titanium carbide (TiC) (Fm-3m, cubic), Cr atom occupying a Ti lattice site | r2SCAN meta-GGA | Bader charge of Cr: 1.41 e | magnetic moment of Cr: 1.77 μB | shortest Cr-C distance: 2.14 Å
ruthenium monosilicide (RuSi) (Pm-3m, cubic), vacancy-assisted Cr migration, replacing ruthenium, with a ruthenium-site vacancy as its partner | r2SCAN meta-GGA | Bader charge of Cr (at the transition state): 0.32 e | magnetic moment of Cr (at the transition state): 0 μB | relaxation volume (at the transition state): -0.2 Å³ | shortest Cr-Si distance (at the transition state): 2.42 Å | shortest Cr-Ru distance (at the transition state): 2.90 Å
molybdenum monocarbide (MoC) (P-6m2, hexagonal), Cr in an interstitial position | r2SCAN meta-GGA | Bader charge of Cr: 0.40 e | magnetic moment of Cr: 0 μB | relaxation volume: 13.2 Å³ | shortest Cr-C distance: 2.14 Å | shortest Cr-Mo distance: 2.25 Å
titanium trialuminide (TiAl3) (I4/mmm, tetragonal), vacancy-assisted Cr migration, starting from an Cr_Al–V_Al pair, whose minimum-energy arrangement puts Cr on the Ti sublattice | r2SCAN meta-GGA | Bader charge of Cr (in the lowest state): -0.08 e | magnetic moment of Cr (in the lowest state): 2.93 μB | relaxation volume (in the lowest state): -2.7 Å³ | shortest Cr-Al distance (in the lowest state): 2.63 Å | shortest Cr-Ti distance (in the lowest state): 2.72 Å